Within PBEsol, a (010)-oriented surface of Li2Te3U (C2/m) (t_film = 19.1 Å) is found to have an average nearest-neighbour interatomic distance of 2.902 angstrom, a slab thickness d between the centres of the outermost atoms of 17.40 angstrom and a separation of the closest pair of atoms of 2.782 angstrom.

Within PBEsol, a (101)-oriented surface of AsCeORu (P4/nmm) (t_film = 10.8 Å) is found to have an average nearest-neighbour interatomic distance of 2.336 angstrom, a slab thickness d between the centres of the outermost atoms of 10.28 angstrom and a separation of the closest pair of atoms of 2.237 angstrom.